Calculated properties

According to DD-PBE0 on HSE06 geometries, a Ga vacancy defect in beta-Ga<sub>2</sub>O<sub>3</sub> (charge -1, spin 1, on the Ga site with 4 O at a mean 1.84 Å, about C2h symmetry, nucleus: O with 2 Ga at 1.97 to 1.98 Å, with the most spin, mean of 2 alike) has an isotropic ¹⁷O HFCC of -24.4 MHz, a ¹⁷O anisotropic HFCC A<sub>aniso</sub> (A∥ = A<sub>iso</sub> + 2A_aniso) of -68.0 MHz, an eQV_zz/h at the ¹⁷O nucleus of -14.8 MHz and an atomic spin population (Voronoi partitioning) of 0.936 electrons.

According to CCSD(T)//ωB97X-D3(BJ), the gas-phase ion-pair formation e⁻ + SnHMe3 → SnHMe2⁺ + CH3⁻ + e⁻ (remark: not checked against measurements) has an E<sub>th</sub> (thermochemical, 0 K) of 9.64 eV.